DFT results

1. HfO₂/SiO₂ on Si₀.₇₅Ge₀.₂₅(001) pseudomorphically strained to Si, added C atom (bonded to 1 H at 1.14 Å and 3 Si at 1.93 to 1.95 Å; 2.7 Å into the Si0.75Ge0.25 from the Si0.75Ge0.25/SiO2 interface at the channel's upper face) at C on Si's site with added H (charge -1; 3.0 Å into the Si0.75Ge0.25 from the Si0.75Ge0.25/SiO2 interface at the channel's upper face) in a stack: DFT-HSE06 (remark: one small model of the interface; the alloy is an ordered stand-in) carbon partial atomic charge (IAO scheme, ground state) -0.88 e